Computed values

compound; symmetry; case; functional; remark; result
trigonal ReSSe; P-3m1, trigonal; -; optB88-vdW; -; D(E) averaged from about 0.2 eV below to about 0.2 eV above E_F 0.685 states/eV per atom
rhombohedral ordered Hg0.8Mg0.2S; R-3m, rhombohedral; -; DFT (LDA); doubtful; D(E) averaged from about 0.2 eV below to about 0.2 eV above E_F 0.409 states/eV per atom
tetragonal BaInGa3; I-4m2, tetragonal; -; MS2; -; D(E) averaged from about 0.2 eV below to about 0.2 eV above E_F 0.238 states/eV per atom
orthorhombic La3SbTe2; Immm, orthorhombic; -; HISS+SOC; -; D(E) averaged from about 0.2 eV below to about 0.2 eV above E_F 0.419 states/eV per atom
IrNiSn4; P4/mmm; -; HISS; -; D(E) averaged from about 0.2 eV below to about 0.2 eV above E_F 0.233 states/eV per atom
tetragonal Ag2Pd3Zn; P4/mmm, tetragonal; -; DFT-r2SCAN; -; "D(E) averaged from about 0.2 eV below to about 0.2 eV above E_F 0.277 states/eV per atom; direction-averaged Drude plasma frequency 6.419 eV; ω_p (basal plane) 6.548 eV; ħω_p,c 6.153 eV; orientation-averaged ρλ product 11.47 10⁻¹⁶ Ω m²; (ρλ)_ab 10.77 10⁻¹⁶ Ω m²"
Ta2WMoN4; Amm2; -; DFT (LDA); -; D(E) averaged from about 0.2 eV below to about 0.2 eV above E_F 0.404 states/eV per atom
rhombohedral Nb2CoIr3; R-3m, rhombohedral; -; PBEsol+SOC; -; "D(E) averaged from about 0.2 eV below to about 0.2 eV above E_F 1.249 states/eV per atom; maximum site-projected spin moment 0.407 Bohr magnetons; largest single-atom μ_orb (magnitude) 0.085 Bohr magnetons"
Ti3Zn2Cd; Cmmm; on the lattice of Ti3Zn2Ga; DFT-HSE06; -; "D(E) averaged from about 0.2 eV below to about 0.2 eV above E_F 0.428 states/eV per atom; spin polarization near the Fermi level 5.99 %; maximum site-projected spin moment 0.820 Bohr magnetons"
orthorhombic VB; Pnma, orthorhombic; -; HISS; -; D(E) averaged from about 0.2 eV below to about 0.2 eV above E_F 0.137 states/eV per atom
hexagonal Ti4ZnInO2; P-6m2, hexagonal; ε_biax = -1.2% in the (10-10) plane; DFT-PBEsol; -; "D(E) averaged from about 0.2 eV below to about 0.2 eV above E_F 0.645 states/eV per atom; strain energy E_s 3.102 meV per atom; average of the two in-plane principal stresses (tension taken as positive) -3.186 GPa"
Cu3Au2Sn; C2/m; -1% biaxial strain in the (010) plane; DFT (LDA); doubtful: it relaxed to a cell whose proportions differ from the given one's by over 8%; "D(E) averaged from about 0.2 eV below to about 0.2 eV above E_F 0.277 states/eV per atom; strain energy E_s 0.499 meV per atom; average of the two in-plane principal stresses (tension taken as positive) -0.596 GPa"
Y2GaSi2; Immm; -; DFT-HSE06; -; "D(E) averaged from about 0.2 eV below to about 0.2 eV above E_F 0.398 states/eV per atom; Voigt–Reuss–Hill shear modulus 55.59 GPa; Hill Young's modulus E_H 137.4 GPa; Poisson's ratio (Hill) 0.236; polycrystalline longitudinal elastic wave velocity v_l 5.694 km/s; speed of sound (shear waves, polycrystal) 3.348 km/s"
tetragonal BaIn2Ga2; I4/mmm, tetragonal; at p = 4 GPa; AM05; -; D(E) averaged from about 0.2 eV below to about 0.2 eV above E_F 0.210 states/eV per atom
tetragonal NiGe2; I4/mcm, tetragonal; -; DFT-HSE06; -; D(E) averaged from about 0.2 eV below to about 0.2 eV above E_F 0.335 states/eV per atom
tetragonal Sc2CuIn; P4/mmm, tetragonal; -; DFT-r2SCAN; -; "D(E) averaged from about 0.2 eV below to about 0.2 eV above E_F 0.658 states/eV per atom; mean magnitude of the group velocity on the Fermi surface 3.744 10⁵ m/s; direction-averaged Drude plasma frequency 4.037 eV; ω_p (basal plane) 4.265 eV; ħω_p,c 3.537 eV; orientation-averaged ρλ product 13.78 10⁻¹⁶ Ω m²"
YNi2Al; P63/mmc; -; rev-vdW-DF2; -; D(E) averaged from about 0.2 eV below to about 0.2 eV above E_F 0.573 states/eV per atom
CaAg2Ga3; P6/mmm; on the lattice of CaPd2Ga3; TM; -; D(E) averaged from about 0.2 eV below to about 0.2 eV above E_F 0.234 states/eV per atom
cubic TiAu3; Pm-3m, cubic; -; DFT-r2SCAN; -; "D(E) averaged from about 0.2 eV below to about 0.2 eV above E_F 0.886 states/eV per atom; mean magnitude of the group velocity on the Fermi surface 3.695 10⁵ m/s; spin polarization near the Fermi level 45.93 %"
rhombohedral PdAlO2; R-3m, rhombohedral; -; LDA (VWN); -; D(E) averaged from about 0.2 eV below to about 0.2 eV above E_F 0.131 states/eV per atom
Zr3VN2; Amm2; -; DFT-HSE06; -; D(E) averaged from about 0.2 eV below to about 0.2 eV above E_F 0.384 states/eV per atom
orthorhombic Ti3W5; Cmmm, orthorhombic; -; DFT-r2SCAN; -; D(E) averaged from about 0.2 eV below to about 0.2 eV above E_F 1.204 states/eV per atom
rhombohedral InGeTe2; R-3m, rhombohedral; -; DFT-PBEsol; -; "D(E) averaged from about 0.2 eV below to about 0.2 eV above E_F 0.413 states/eV per atom; mean magnitude of the group velocity on the Fermi surface 7.502 10⁵ m/s; direction-averaged Drude plasma frequency 5.315 eV; ω_p (basal plane) 5.249 eV; ħω_p,c 5.446 eV; orientation-averaged ρλ product 15.12 10⁻¹⁶ Ω m²"
hexagonal V2Pt3Ir3; P-6m2, hexagonal; -; DFT-r2SCAN; -; D(E) averaged from about 0.2 eV below to about 0.2 eV above E_F 0.788 states/eV per atom
SrMgScPt2; I-4m2; -; LDA+SOC; -; D(E) averaged from about 0.2 eV below to about 0.2 eV above E_F 0.464 states/eV per atom
tetragonal Hf3Si2; P4/mbm, tetragonal; ε_biax = -1% in the (110) plane; DFT-r2SCAN; -; "D(E) averaged from about 0.2 eV below to about 0.2 eV above E_F 0.643 states/eV per atom; strain energy E_s 3.294 meV per atom; average of the two in-plane principal stresses (tension taken as positive) -2.947 GPa"
cubic TaMo; Fd-3m, cubic; -; HSE03; -; "D(E) averaged from about 0.2 eV below to about 0.2 eV above E_F 0.686 states/eV per atom; mean magnitude of the group velocity on the Fermi surface 7.086 10⁵ m/s"
hexagonal Ta2HfB6; P6/mmm, hexagonal; -; rev-vdW-DF2; -; D(E) averaged from about 0.2 eV below to about 0.2 eV above E_F 0.265 states/eV per atom
cubic Ba4Ag; Pm-3m, cubic; -; SG4; -; D(E) averaged from about 0.2 eV below to about 0.2 eV above E_F 1.093 states/eV per atom
monoclinic InGa2BSb4; Pm, monoclinic; ε_biax = +3% in the (001) plane; DFT-HSE06; doubtful: the average over energy may be far from the value at the Fermi level itself, and can even change the other way; D(E) averaged from about 0.2 eV below to about 0.2 eV above E_F 0.026 states/eV per atom
tetragonal ZrAg5; P4/mmm, tetragonal; -; vdW-DF2; -; D(E) averaged from about 0.2 eV below to about 0.2 eV above E_F 0.571 states/eV per atom
Hf2CdN; Cmcm; -; r2SCAN+rVV10; -; D(E) averaged from about 0.2 eV below to about 0.2 eV above E_F 0.380 states/eV per atom